dissociation of adsorbed CH3OH into adsorbed CH2OH and H on F-precovered Mo(110) (10.7 F atoms per nm²), surface cell area 1.12 nm² by optB88-vdW//rev-vdW-DF2 (remark: not checked against measurements; the layer rearranges into a lower form than its reference; the layer rearranges into a higher form than its reference, and a lower one may exist; the layer has a lower arrangement that the search missed) → energy of reaction with all species adsorbed separately 0.09 eV
amorphous TiO2 with 4.1 OH per nm², reaction O-[C6H11]* + MoO2Cl2 → O-MoOCl2(O[C6H11])* at a full inhibitor layer of 3-hexyne (bound by hexyne + H* → C6H11*; 2.7 per nm²), less one molecule per cell,, 1.46 nm² cell by rev-vdW-DF2//r2SCAN+rVV10 (remark: not checked against measurements; one patch of a glass that a learned potential made) → reaction energy to the adsorbed products, relative to the separated reactants -0.87 eV
splitting of surface-bound HCOOH into surface-bound CHOH and O on the ruthenium (0001) surface already carrying 1.9 ethylcyclopentadienyl ligands per square nanometer, surface cell area 1.59 nm² by optB88-vdW//rev-vdW-DF2 (remark: not checked against measurements; an adsorbed state may be short-lived) → energy of reaction with all species adsorbed separately -0.42 eV
Ta2O5 in non-crystalline form, reaction Ta-O + NH3 → Ta-NH2 + H-O of one molecule with one Ta-O bond, attack on Ta bonded to 6 O, cleaving one typical 2.02 Å bond to O that bridges 2 Ta at 167° by r2SCAN on r2SCAN+rVV10 geometries (remark: the same calculation in r2SCAN+rVV10 missed its lab check on reaction energies; a learned potential made the glass; other bonds change too; the search is unsure in glasses with a metal; the attacked bond doesn't fully break) → reaction energy ΔE referenced to the isolated molecule and the bare glass, negative if favorable 1.10 eV
amorphous SiO2 with 4.1 OH per nm², reaction O-H* + HfCp(NMe2)3 → O-Hf(C5H5)(NMe2)2* + HNMe2 (HfCp(NMe2)3 = (cyclopentadienyl)tris(dimethylamido)hafnium) at a full inhibitor layer of methanesulfonic acid (bound by MeSO3H + OH* → CH3SO3* + H2O; 3.4 per nm²), 1.45 nm² cell by ωB97M-V//r2SCAN+rVV10 (remark: not checked against measurements; a spectator ligand has slipped on or left its metal; one patch of a glass that a learned potential made; the slab has a lower form) → reaction energy to the adsorbed products, relative to the separated reactants 0.33 eV, reaction energy from the separated reactants to the separated products 1.08 eV
2×1 reconstruction of Si(100) with one OH and one H coadsorbed on each dimer and OH at the same end of every dimer in a row, reaction Si-H* + aniline → Si-NHPh* + H2, 1.18 nm² supercell by ωB97M-V//r2SCAN+rVV10 (remark: not checked against measurements) → reaction energy to the adsorbed products, relative to the separated reactants -0.49 eV, reaction energy from the separated reactants to the separated products -0.40 eV, ΔEr for non-interacting reactants going to non-interacting products, with the surface annealed -0.55 eV, reaction energy for desorption of the gaseous product 0.09 eV
the reaction CHNH2* → CNH2* + H* on Si-terminated C54-TiSi2(111) by optB88-vdW//rev-vdW-DF2 (remark: not checked against measurements) → energy of reaction with all species adsorbed separately 0.35 eV
MoI4(ads) → MoI3(ads) + I(ads) on tetragonal MoSi2(110) (Mo/Si termination) by r2SCAN+rVV10//rev-vdW-DF2 (remark: this method puts whole depositions too far uphill) → energy of reaction with all species adsorbed separately 0.51 eV
CH3C_ads → CH2C_ads + H_ads on silicon-terminated NiSi2(111) by rev-vdW-DF2 (remark: not checked against measurements) → energy of reaction with all species adsorbed separately -0.01 eV
reaction TaCpN(CO)* → TaCpN* + CO* on N-terminated ε-TaN(10-11) by rev-vdW-DF2 (remark: this method puts whole depositions too far uphill) → energy of reaction with all species adsorbed separately 0.02 eV
formation of MoO(NH)* and H* from Mo(NH)(OH)* on the Mo/N-terminated β-Mo2N(001) slab by RPBE//rev-vdW-DF2 (remark: this method puts whole depositions too far uphill) → energy of reaction with all species adsorbed separately -0.59 eV
elementary step NH3* + F* → NH2* + HF* on Co/Si-terminated CoSi(100) by r2SCAN+rVV10//rev-vdW-DF2 (remark: not checked against measurements; the energy of spin polarization is rev-vdW-DF2's; the slab's lower magnetic state isn't used) → energy of reaction with all species adsorbed separately 1.21 eV
Si32P4O74 supercell representing PSG with Si/P = 8, reaction P=O + H2O → P(OH)-OH of one molecule with one P=O bond, lowest among the bonds of this kind examined by r2SCAN on r2SCAN+rVV10 geometries (remark: the same calculation in r2SCAN+rVV10 missed its lab check on reaction energies; the glass is a bond-switching model) → reaction energy ΔE referenced to the isolated molecule and the bare glass, negative if favorable 0.06 eV
reaction step from WCl5* and BH2* to WCl4* and BH2Cl* on the W(110) facet by RPBE//rev-vdW-DF2 (remark: this method puts whole depositions too far uphill) → energy of reaction with all species adsorbed separately -0.01 eV
amorphous HfO2 with 6.7 OH per nm², reaction O-[C4H12NSi]* + MoCl5 → O-MoCl4* + [C4H12NSi]Cl at a full inhibitor layer of bis(dimethylamino)dimethylsilane (bound by SiMe2(NMe2)2 + H* → SiC4H12N* + C2H7N; 1.7 per nm²), 1.19 nm² cell by optB88-vdW//r2SCAN+rVV10 (remark: not checked against measurements; one patch of a glass that a learned potential made; other bonds change too) → reaction energy to the adsorbed products, relative to the separated reactants -1.30 eV, reaction energy from the separated reactants to the separated products -0.29 eV
a-SiC:H with 42 at.% H (modeled as Si40C44H60), reaction Si-CH3 + H2O → Si-OH + CH4 of one molecule with one Si-CH3 bond, lowest among the bonds of this kind examined by r2SCAN+rVV10 (remark: this method missed its lab check on reaction energies; the glass is a bond-switching model) → reaction energy (relative to the gas-phase molecule and pristine glass, by-product in the gas phase, negative if exothermic) -1.37 eV
scission of surface-bound CCHCHCHCCHCHC into surface-bound CCHCHCHC and CHCHC on Rh(111) predosed with I to 3.0 atoms/nm², surface cell area 1.01 nm² by optB88-vdW//rev-vdW-DF2 (remark: not checked against measurements) → energy of reaction with all species adsorbed separately -0.38 eV
the reaction HCOOH* → COOH* + H* on Cu(111) by optB88-vdW//rev-vdW-DF2 (remark: not checked against measurements) → energy of reaction with all species adsorbed separately 0.45 eV
the reaction H2O* + Cl* → HCl* + OH* on Ni-terminated δ-Ni2Si(100) (axes b < a < c) by optB88-vdW//rev-vdW-DF2 (remark: not checked against measurements) → energy of reaction with all species adsorbed separately 0.78 eV
otherwise H-passivated 4H-SiC(11-20), reaction H(g) + CH3* → CH4(g) (abstraction by a radical) at a surface Si atom, next to an H-covered C atom, in-plane cell area 1.07 nm² by RPBE//r2SCAN+rVV10 (remark: not checked against measurements) → reaction energy from separated reactants to separated products -1.51 eV
the reaction CpH* → (Cp)* + H* on Al-terminated Al3Ta(110) by r2SCAN+rVV10//rev-vdW-DF2 (remark: not checked against measurements) → energy of reaction with all species adsorbed separately -0.15 eV
bond-breaking step that turns adsorbed CH3CHNCH3 into adsorbed CH3CNCH3 plus hydrogen adatom on Ni/Si-terminated NiSi(111) by optB88-vdW//rev-vdW-DF2 (remark: not checked against measurements) → energy of reaction with all species adsorbed separately -0.06 eV
the reaction ScHCp2* → ScCp2* + H* on Al/Sc-terminated Al3Sc(111) by r2SCAN+rVV10//rev-vdW-DF2 (remark: this method puts whole depositions too far uphill) → energy of reaction with all species adsorbed separately -0.07 eV
hydrogenated amorphous silicon carbonitride (SiCN:H) with 21% H (modelled as Si46N32C26H28), reaction Si-C + NH3 → Si-NH2 + H-C of one molecule with one Si-C bond, at one 1.88 Å bond picked as typical, with the attacked Si bonded to 2 N and 2 C, and the leaving C to 1 H and 3 Si at angles of 109°, 114° and 116° to the bond by r2SCAN+rVV10 (remark: this method missed its lab check on reaction energies; the glass is a bond-switching model; this glass's gap and easiest reactions may be those of defects) → reaction energy ΔE referenced to the isolated molecule and the bare glass, negative if favorable 0.05 eV
bare TiN(100) slab, reaction C2H3O2* → C2H3O* + O* at a full inhibitor layer of acetic acid (bound by AcOH → C2H3O2* + ½ H2; 5.6 per nm²), 1.78 nm² supercell by r2SCAN+rVV10 (remark: this method missed its lab check on layers' densities and losses; the products may lie far above their lowest places) → reaction energy excluding product desorption 1.97 eV
bond scission of adsorbed SiHF3 that gives SiF3* and H* on iridium (111) by optB88-vdW//rev-vdW-DF2 (remark: not checked against measurements) → energy of reaction with all species adsorbed separately -1.44 eV
a-Al2O3 (7.2 OH/nm²), reaction O-H* + WF6 → O-WF5* + HF at a full inhibitor layer of aniline (bound by aniline + OH* → C6H6N* + H2O; 4.5 per nm²), 1.11 nm² supercell by r2SCAN+rVV10 (remark: not checked against measurements; one patch of a glass that a learned potential made; the slab has a lower form) → reaction energy from the separated reactants to the separated products 0.71 eV
Hf2Si2O5N2 in non-crystalline form, reaction Hf-O + H2O → Hf-OH + H-O of one molecule with one Hf-O bond, one site selected as typical, initial bond length 2.36 Å, attacked Hf linked to 6 O and 1 N, leaving-group O to 3 Hf at 91° and 124° to the bond being broken by rev-vdW-DF2 on r2SCAN+rVV10 geometries (remark: the same calculation in r2SCAN+rVV10 missed its lab check on reaction energies; a learned potential made the glass; other bonds change too; the search is unsure in glasses with a metal) → reaction energy ΔE referenced to the isolated molecule and the bare glass, negative if favorable 1.00 eV
surface reaction CH2CCHC(a) → CH2C(a) + CHC(a) over Si-terminated PtSi(011) (axes b < a < c) by RPBE//rev-vdW-DF2 (remark: not checked against measurements; the surface itself rearranges) → energy of reaction with all species adsorbed separately 0.66 eV
the reaction CHNH2* → CHNH* + H* on Al-terminated RuAl(100) by r2SCAN+rVV10//rev-vdW-DF2 (remark: not checked against measurements) → energy of reaction with all species adsorbed separately -0.26 eV
(NH2 + H)/AlN(10-10) at a coverage of one NH2 on each surface Al and one H on each surface N, reaction N-AlMeCl* + H → N-AlCl(CH2)* + H2 (hydrogen abstraction by a radical; following N-H* + AlMe2Cl → N-AlMeCl* + CH4; the grafted Al is bonded to one N and one NH2 of the surface), 0.93 nm² supercell by r2SCAN+rVV10 (remark: not checked against measurements) → reaction energy from separated reactants to separated products -0.28 eV, energy of reaction with all products still adsorbed, relative to the isolated reactants -0.33 eV, ΔE for desorption of the volatile product 0.05 eV
dissociation of adsorbed CH2OH into HCHO* and H* on Si-terminated t-WSi2(112) (tetragonal) by RPBE//rev-vdW-DF2 (remark: not checked against measurements) → energy of reaction with all species adsorbed separately -0.51 eV